Computed values

compound; case; theory; remark; result
amorphous oxide with a metal composition of In:Ga:Zn = 3:2:1; "Ga atom (neighbours O at 1.82, 1.86 and 2.00 Å; nearest metal Zn at 2.55 Å; 1.9 Å from the defect) with the most spin in its sphere at an O vacancy holding one H (charge 0; as H on metal; the missing O was bonded to 1 In, 1 Ga and 2 Zn; nearest metals Zn at 1.9 Å, Ga at 1.9 Å, Zn at 2.4 Å, In at 2.4 Å and Ga at 2.6 Å)"; HSE06 on r2SCAN geometries; "not checked against measurements; a learned potential made the glass; this method's Ga and In couplings were 30 to 70% too small in two measured radicals; the isotropic part lacks core polarization; this form is never the stable one in HSE06"; "isotropic component of the ⁶⁹Ga hyperfine coupling tensor 1954 MHz; ⁶⁹Ga principal hyperfine coupling (smallest in magnitude) 1870 MHz; principal value of A(⁶⁹Ga) with the second-largest magnitude 1874 MHz; principal ⁶⁹Ga hyperfine coupling constant of largest magnitude 2117 MHz"
non-crystalline Ga-Zn oxide of metal composition Ga:Zn = 2:1; "Ga atom (neighbours O at 1.87, 1.88 and 1.93 Å; nearest metal Zn at 2.83 Å; 1.86 Å from the defect) with the most spin in its sphere at an O vacancy (charge +1; the missing O was bonded to 2 Ga and 1 Zn; nearest metals Ga at 1.9 Å, Zn at 2.2 Å, Ga at 2.7 Å, Ga at 3.1 Å and Ga at 3.3 Å)"; r2SCAN; "not checked against measurements; a learned potential made the glass; this method's Ga and In couplings were 30 to 70% too small in two measured radicals; the isotropic part lacks core polarization; this form is never the stable one in HSE06"; "isotropic component of the ⁶⁹Ga hyperfine coupling tensor 2852 MHz; ⁶⁹Ga principal hyperfine coupling (smallest in magnitude) 2783 MHz; principal value of A(⁶⁹Ga) with the second-largest magnitude 2786 MHz; principal ⁶⁹Ga hyperfine coupling constant of largest magnitude 2988 MHz"
amorphous Ga-Zn oxide (Ga:Zn = 5:1); "Ga atom (neighbours O at 1.81, 1.87 and 1.93 Å; nearest metal Ga at 2.97 Å; 1.5 Å from the defect) with the most spin in its sphere at an O vacancy (charge +1; the missing O was bonded to 3 Ga; nearest metals Ga at 1.5 Å, Ga at 1.7 Å, Ga at 3.0 Å, Ga at 3.2 Å and Ga at 3.6 Å)"; LAK on r2SCAN geometries; "not checked against measurements; a learned potential made the glass; the isotropic part lacks core polarization; this form is never the stable one in HSE06"; "isotropic component of the ⁶⁹Ga hyperfine coupling tensor 1051 MHz; ⁶⁹Ga principal hyperfine coupling (smallest in magnitude) 992 MHz; principal value of A(⁶⁹Ga) with the second-largest magnitude 997 MHz; principal ⁶⁹Ga hyperfine coupling constant of largest magnitude 1164 MHz"
amorphous oxide with a metal composition of In:Ga:Zn = 4:2:3; "Ga atom (neighbours O at 1.82 and 1.97 Å; H at 1.68 Å; nearest metal Zn at 2.76 Å; 1.68 Å from the defect) with the most spin in its sphere at an O vacancy holding one H (charge 0; as H on metal; the missing O was bonded to 1 In, 1 Ga and 1 Zn; nearest metals Ga at 2.1 Å, Zn at 2.2 Å, In at 2.5 Å, Zn at 3.0 Å and Zn at 3.5 Å)"; r2SCAN; "not checked against measurements; a learned potential made the glass; it may ionize in a larger cell; this method's Ga and In couplings were 30 to 70% too small in two measured radicals; the isotropic part lacks core polarization; this form is never the stable one in HSE06"; "isotropic component of the ⁶⁹Ga hyperfine coupling tensor 2721 MHz; ⁶⁹Ga principal hyperfine coupling (smallest in magnitude) 2646 MHz; principal value of A(⁶⁹Ga) with the second-largest magnitude 2649 MHz; principal ⁶⁹Ga hyperfine coupling constant of largest magnitude 2869 MHz"
non-crystalline Ga-Zn oxide of metal composition Ga:Zn = 1:5; "Ga atom (neighbours O at 1.84, 1.89 and 1.91 Å; nearest metal Ga at 2.76 Å; 1.7 Å from the defect) with the most spin in its sphere at an O vacancy (charge +1; the missing O was bonded to 1 Ga and 3 Zn; nearest metals Ga at 1.7 Å, Zn at 2.0 Å, Zn at 2.6 Å, Zn at 2.8 Å and Ga at 3.2 Å)"; r2SCAN; "not checked against measurements; a learned potential made the glass; this method's Ga and In couplings were 30 to 70% too small in two measured radicals; the isotropic part lacks core polarization; this form is never the stable one in HSE06"; "isotropic component of the ⁶⁹Ga hyperfine coupling tensor 1988 MHz; ⁶⁹Ga principal hyperfine coupling (smallest in magnitude) 1914 MHz; principal value of A(⁶⁹Ga) with the second-largest magnitude 1916 MHz; principal ⁶⁹Ga hyperfine coupling constant of largest magnitude 2135 MHz"
Ga₂O₃ with an amorphous structure; "Ga atom (neighbours O at 1.83, 1.87, 1.87 and 1.88 Å; nearest metal Ga at 2.97 Å; 4.08 Å from the defect) at an O vacancy with one H 3.4 Å away (charge 0; as H on metal; the missing O was bonded to 3 Ga; the metals nearest to the vacant site are Ga at 2.2 Å, Ga at 2.4 Å, Ga at 2.6 Å, Ga at 3.1 Å and Ga at 3.3 Å)"; HSE06 on r2SCAN geometries; "not checked against measurements; a learned potential made the glass; this method's Ga and In couplings were 30 to 70% too small in two measured radicals; the isotropic part lacks core polarization; this form is never the stable one in HSE06"; "isotropic component of the ⁶⁹Ga hyperfine coupling tensor 36.8 MHz; ⁶⁹Ga principal hyperfine coupling (smallest in magnitude) 34.3 MHz; principal value of A(⁶⁹Ga) with the second-largest magnitude 34.7 MHz; principal ⁶⁹Ga hyperfine coupling constant of largest magnitude 41.5 MHz"
amorphous In-Ga-Zn oxide (In:Ga:Zn = 1:3:6); "Ga atom (neighbours O at 1.83, 1.85, 1.87 and 1.97 Å; nearest metal In at 3.00 Å; 5.9 Å from the defect) at an O vacancy holding one H (charge 0; as H on metal; the missing O was bonded to 4 Zn; nearest metals Zn at 1.8 Å, Zn at 2.2 Å, Zn at 2.8 Å, Zn at 2.9 Å and In at 3.4 Å)"; HSE06 on r2SCAN geometries; "not checked against measurements; a learned potential made the glass; it may ionize in a larger cell; this method's Ga and In couplings were 30 to 70% too small in two measured radicals; the isotropic part lacks core polarization; this form is never the stable one in HSE06"; "isotropic component of the ⁶⁹Ga hyperfine coupling tensor 62.7 MHz; ⁶⁹Ga principal hyperfine coupling (smallest in magnitude) 60.3 MHz; principal value of A(⁶⁹Ga) with the second-largest magnitude 60.5 MHz; principal ⁶⁹Ga hyperfine coupling constant of largest magnitude 67.3 MHz"
non-crystalline Ga-Zn oxide of metal composition Ga:Zn = 1:1; "Ga atom (neighbours O at 1.79, 1.84, 1.87 and 1.89 Å; nearest metal Zn at 2.80 Å; 6.04 Å from the defect) at an O vacancy holding one H (charge 0; as H on metal; the missing O was bonded to 1 Ga and 3 Zn; nearest metals Zn at 1.7 Å, Zn at 2.0 Å, Ga at 2.2 Å, Zn at 2.7 Å and Zn at 3.0 Å)"; r2SCAN; "not checked against measurements; a learned potential made the glass; it may ionize in a larger cell; this method's Ga and In couplings were 30 to 70% too small in two measured radicals; the isotropic part lacks core polarization; this form is never the stable one in HSE06"; "isotropic component of the ⁶⁹Ga hyperfine coupling tensor 91.9 MHz; ⁶⁹Ga principal hyperfine coupling (smallest in magnitude) 90.0 MHz; principal value of A(⁶⁹Ga) with the second-largest magnitude 90.3 MHz; principal ⁶⁹Ga hyperfine coupling constant of largest magnitude 95.3 MHz"
amorphous oxide with a metal composition of In:Ga:Zn = 2:1:2; "Ga atom (neighbours O at 1.84, 1.90, 1.93 and 1.98 Å; H at 1.89 Å; nearest metal Zn at 2.89 Å; 1.89 Å from the defect) at an O vacancy holding one H (charge 0; as H on metal; the missing O was bonded to 2 In and 1 Ga; nearest metals Ga at 1.6 Å, In at 1.7 Å, Ga at 3.3 Å, In at 3.4 Å and Zn at 3.5 Å)"; HSE06 on r2SCAN geometries; "not checked against measurements; a learned potential made the glass; it may ionize in a larger cell; this method's Ga and In couplings were 30 to 70% too small in two measured radicals; the isotropic part lacks core polarization; this form is never the stable one in HSE06"; "isotropic component of the ⁶⁹Ga hyperfine coupling tensor 41.4 MHz; ⁶⁹Ga principal hyperfine coupling (smallest in magnitude) 35.3 MHz; principal value of A(⁶⁹Ga) with the second-largest magnitude 36.4 MHz; principal ⁶⁹Ga hyperfine coupling constant of largest magnitude 52.4 MHz"
amorphous oxide with a metal composition of In:Ga:Zn = 2:3:1; "Ga atom (neighbours O at 1.82, 1.86 and 1.87 Å; nearest metal Zn at 2.97 Å; 1.9 Å from the defect) with the most spin in its sphere at an O vacancy holding one H (charge 0; as H on metal; the missing O was bonded to 1 In, 2 Ga and 1 Zn; nearest metals Ga at 1.9 Å, Zn at 2.1 Å, Ga at 2.5 Å, In at 2.7 Å and Ga at 3.3 Å)"; r2SCAN; "not checked against measurements; a learned potential made the glass; it may ionize in a larger cell; this method's Ga and In couplings were 30 to 70% too small in two measured radicals; the isotropic part lacks core polarization; this form is never the stable one in HSE06"; "isotropic component of the ⁶⁹Ga hyperfine coupling tensor 1504 MHz; ⁶⁹Ga principal hyperfine coupling (smallest in magnitude) 1456 MHz; principal value of A(⁶⁹Ga) with the second-largest magnitude 1461 MHz; principal ⁶⁹Ga hyperfine coupling constant of largest magnitude 1594 MHz"
amorphous oxide with a metal composition of In:Ga:Zn = 1:1:2; metal with the most spin at an O vacancy (charge +1); r2SCAN; "not checked against measurements; a learned potential made the glass; this method's Ga and In couplings were 30 to 70% too small in two measured radicals; the isotropic part lacks core polarization; such forms are almost never the stable ones; some sites may ionize in a larger cell; some sites aren't minima in HSE06"; "isotropic ⁶⁹Ga hyperfine coupling, mean over 18 sites where that is Ga 1362 MHz; lowest isotropic hyperfine constant a_iso for ⁶⁹Ga of 18 sites where that is Ga 725 MHz; maximum isotropic ⁶⁹Ga HFC over 18 sites where that is Ga 2021 MHz; 1σ scatter of the gallium-69 isotropic hyperfine interaction over 18 sites where that metal is Ga 420 MHz"
amorphous oxide with a metal composition of In:Ga:Zn = 4:1:1; "Ga atom (neighbours O at 1.81, 1.85 and 1.87 Å; nearest metal Zn at 2.67 Å; 1.96 Å from the defect) with the most spin in its sphere at an O vacancy (charge +1; the missing O was bonded to 2 In, 1 Ga and 1 Zn; nearest metals Zn at 1.9 Å, Ga at 2.0 Å, In at 2.5 Å, In at 2.7 Å and Ga at 3.2 Å)"; HSE06 on r2SCAN geometries; "not checked against measurements; a learned potential made the glass; the structure isn't a minimum in HSE06; this method's Ga and In couplings were 30 to 70% too small in two measured radicals; the isotropic part lacks core polarization; this form is never the stable one in HSE06"; "isotropic component of the ⁶⁹Ga hyperfine coupling tensor 1209 MHz; ⁶⁹Ga principal hyperfine coupling (smallest in magnitude) 1137 MHz; principal value of A(⁶⁹Ga) with the second-largest magnitude 1139 MHz; principal ⁶⁹Ga hyperfine coupling constant of largest magnitude 1352 MHz"